Q: What does PBEsol on r²SCAN geometries give for the model's 4 O atoms bonded to three Mo and two Hf in the monoclinic HfO2(010) in a stack of monoclinic HfO2(010) between Mo(110) electrodes (remark: atoms' shifts narrowly missed their lab check; one small model of the interface; the shift's zero is unsure by a few tenths of an eV)?
A: The avg. initial-state O 1s CLS w.r.t. the average BE 3–5.5 Å from the metal in m-HfO2(010) is 0.96 eV, the O 1s ΔBE (initial state, minimum, ref. mean BE in m-HfO2(010) at 3–5.5 Å from the metal) is 0.73 eV and the upper end of the range of initial-state oxygen 1s XPS shifts from the mean peak position in monoclinic HfO2(010) at a distance of 3 to 5.5 Å from the metal is 1.09 eV.

Task: estimate the HSE06 on r²SCAN geometries result for the nearest metal to an H on metal at an O vacancy holding two H (charge +2) in a-In–Ga–Zn–O with cation ratio In:Ga:Zn = 1:3:2 (remark: such values missed their lab check; a learned potential made the glass; some sites include a lasting rearrangement of the glass).
Answer: average absolute value of e²qQ/h (C_Q) for ⁷¹Ga at 6 such sites occupied by gallium 13.8 MHz, smallest magnitude of the ⁷¹Ga quadrupole coupling constant C_Q over 6 sites where the metal is Ga 7.9 MHz, largest absolute ⁷¹Ga NQCC (C_Q) across 6 sites where that atom is Ga 20.0 MHz and 1σ spread of the ⁷¹Ga NQCC (C_Q, absolute value) across 6 Ga-occupied sites 4.4 MHz

Q: What does ωB97M-V without VV10//ωB97X-D3(BJ) give for gaseous VO2Br (name: bromodioxovanadium) (remark: not checked against measurements)?
A: The static isotropic electronic polarizability α_iso is 8.70 Å³.

Q: What does r²SCAN on r²SCAN+rVV10 geometries give for a C atom (bonded to 3 H and C; 3.7 Å above the adsorbate-free surface's top heavy atom) of intact adsorbed Ru(EtCp)2 on (2×2) phase of fcc-site O on Ir(111) at 1/4 ML coverage (coverage 0.98 × 10¹⁴ cm⁻²) (remark: partly dissociated, with a bond stretched by over 18%)?
A: The C Bader charge (ground state) is 0.10 e.

Task: estimate the r2SCAN meta-GGA result for interstitial Ag in anatase TiO2 (I41/amd) (remark: the spin is unsure; a lower state may be missing).
Answer: unpaired electron count at charge +3 0.0, unpaired electron count at charge +2 1, unpaired electron count at charge +1 0.0 and on-site magnetic moment of Ag in the +2 charge state, integrated over the PAW sphere 0.39 μ_B

Task: estimate the r²SCAN on HSE06 geometries result for Si on Hf's site next to interstitial N in monoclinic HfO2 (P21/c) (charge 0, spin 1/2, about C1 symmetry, nucleus: Hf with 6 O at 2.03 to 2.21 Å and 1 N at 2.32 Å, 2.32 Å from the atom with the most spin) (remark: this charge is never the stable one; the isotropic part lacks core polarization).
Answer: isotropic component of the ¹⁷⁷Hf hyperfine tensor -14.3 MHz and axial hyperfine constant b of hafnium-177 with A∥ = a + 2b -1.05 MHz

Task: estimate the ωB97M-V//r²SCAN+rVV10 result for the reaction HfCp2Cl2 → Hf(C5H5)2Cl* + Cl* (HfCp2Cl2 = dichlorobis(cyclopentadienyl)hafnium) on a-Al2O3 (7.2 OH/nm²) (lateral cell area: 1.11 nm²) (remark: not checked against measurements; one patch of a glass that a learned potential made; the product isn't quite the equation's; the slab has a lower form).
Answer: energy change of reaction from isolated reactants to adsorbed products -1.56 eV

Q: What does HSE06 ΔSCF on r²SCAN geometries give for an In atom (neighbours O at 2.07, 2.17, 2.18, 2.23, 2.26 and 2.35 Å; nearest metal Zn at 3.17 Å; 2.71 Å from the defect) at interstitial H (charge +1; as a hydroxyl; nearest metals In at 2.6 Å, In at 2.6 Å, In at 2.7 Å, Ga at 2.8 Å and In at 3.0 Å) in amorphous In-Ga-Zn oxide (In:Ga:Zn = 4:2:3) (remark: not checked against measurements; a learned potential made the glass; without the cell's charged background, about 0.2 eV higher per unit of positive charge)?
A: The indium 3d core-level binding energy minus its mean value in the film without defects is 0.28 eV.

Q: What does PBE0-D3(BJ) on r²SCAN+rVV10 geometries give for the reaction Si-O + NH3 → Si-NH2 + H-O of one molecule with one Si-O bond in amorphous Si2N2O network (one representative site, d(Si–O) = 1.61 Å, ∠Si–O–Si = 122°, attacked Si bound to 3 O + 1 N, leaving O to 2 Si) (remark: a learned potential made the glass; the attacked bond doesn't fully break)?
A: The calculated E_g (Γ point, TS) is 5.99 eV and the calculated Γ–Γ gap of the periodic cell in the product configuration is 5.98 eV.

Task: estimate the rev-vdW-DF2 result for a 1T-HfS2-monolayer-supported Ni2 cluster (unreacted with the surface) (remark: the same calculation in r2SCAN+rVV10 missed its lab check).
Answer: energy of the heaped or upright form less the flat-lying form 3.04 eV

Q: What does r²SCAN-D4//ωB97X-D3(BJ) give for the gas-phase dissociation ScS → Sc + S (remark: not checked against measurements)?
A: The bond strength (BDE, 0 K) is 5.34 eV.

Q: What does r²SCAN+rVV10//rev-vdW-DF2 give for the reaction CH3C(CH2)NC* → CH2C(CH2)NC* + H* on Ni/Si-terminated NiSi(111) (remark: not checked against measurements; the surface itself rearranges)?
A: The reaction energy with each species adsorbed separately is 0.11 eV.

Task: estimate the RPBE on r²SCAN+rVV10 geometries result for one Sn atom on free-standing monolayer 1H-MoS2 with two S vacancies, one in each face and as close as they can be (remark: the same calculation in r2SCAN+rVV10 missed its lab check).
Answer: −ΔE_ads at the most stable site, relative to the free atom 2.20 eV and energy relative to an adatom on the pristine sheet at its deepest site -1.57 eV

Task: estimate the PBE0-D3(BJ)/SMD//B3LYP-D4 result for Si nitride Si-N bond cleavage by OH⁻ (SiH(OH)2-NHSiH3 cluster, aqueous phase) (microsolvated by 3 extra waters, 1 mol/L etchant, associative route) (remark: this method missed its lab check).
Answer: Gibbs energy change ΔG for forming the prereaction complex from the separated reactants at 25 °C -8.6 kJ mol⁻¹, G_rel of the 1st TS (Si–O formation with 2-fold H transfer, 25 °C, separated reactants as reference) 42.0 kJ mol⁻¹, Gibbs free energy of the first intermediate (adduct) relative to the separated reactants at 25 °C 19.0 kJ mol⁻¹, Gibbs energy ΔG of transition state 2 (transfer of hydrogen) relative to the infinitely separated reactants at 25 °C 40.7 kJ mol⁻¹, Gibbs free energy of the second intermediate (adduct) relative to the separated reactants at 25 °C 36.1 kJ mol⁻¹ and ΔG of the product complex vs. separated reactants (25 °C) -40.5 kJ mol⁻¹

Q: What does optB88-vdW//rev-vdW-DF2 give for the reaction Rh(EtCp)(chd)* → Rh(cyclo[CH2CHCHCHCHCH])(EtCp)* + H* on Rh(211) (chd: 1,3-cyclohexadiene) (remark: this method puts whole depositions too far uphill; a bond is so stretched that an adsorbate may be little more than its pieces)?
A: The reaction energy with each species adsorbed separately is -1.62 eV.

Task: estimate the ωB97M-V/SMD//B3LYP-D4 result for the second transition state in the aqueous cleavage of the Sn-N bond of Sn(OH)3-NHSn(OH)3 (a cluster model of the oxidised surface of a nitride of Sn) by F⁻ (3 further explicit waters, etchant at 1 mol/L, a path on which the metal first binds the new group; at this point: Sn-N breaks).
Answer: Sn-N WBO (bond to leaving group) 0.04, IAO charge on the central Sn atom 1.98 e and q_IAO(leaving N) -1.01 e